DFT-r2SCAN run on Pt7Ga2Sn (I4/mmm), 119Sn nuclear gamma resonance (NGR) spectrum finished: Sn isomer shift relative to CaSnO3 or SnO2 = 1.24 mm/s, quadrupole splitting ΔEQ of Sn = 0.15 mm/s, Vzz(Sn) = -1.77 ×10²¹ V/m², ηQ(Sn) = 0.00
r²SCAN+rVV10 run on BaPtSb2 (Cmcm) finished: minimum Pt–Sb interatomic distance = 2.68 angstrom, minimum Ba–Sb interatomic distance = 3.57 angstrom
r²SCAN+rVV10 run on ordered NaGa0.5Al0.5Te2 (I-4) finished: basal-plane hole effective mass = 0.87 m_e, hole eff. mass (c direction) = 0.34 m_e
DFT-r2SCAN run on In4Ga2Bi (Cmmm) finished: mean Bader effective charge QB of In = 0.19 e, mean Bader effective charge QB of Ga = -0.21 e, mean Bader effective charge QB of Bi = -0.32 e
r²SCAN+rVV10 run on Ba2Bi2O2Te3 (C2/m) finished: C46 = 3.8 GPa
DFT-r2SCAN run on EuAg2InS4 (I-42m) finished: density of states at the Fermi level = 0.78 per eV per atom
DFT-r2SCAN run on CuGaF6 (R-3) finished: basal-plane hole effective mass = 18 m_e, hole eff. mass (c direction) = 8.2 m_e
DFT-r2SCAN run on Nb3W2Mo (Imma) finished: optical reflectivity R at 450 nm = 55 %, optical reflectivity R at 550 nm = 53 %, optical reflectivity R at 633 nm = 57 %, optical reflectivity R at 650 nm = 59 %